DFT results

Crystal; Space group; Functional; Remark; Mixing enthalpy with respect to P-6m2 NaLiBa6N2 and P-6m2 NaLiCa6N2 [meV atom⁻¹]
NaLiBa5CaN2; Amm2; PBE; doubtful: it includes the strain energy of another functional's geometry; 9.862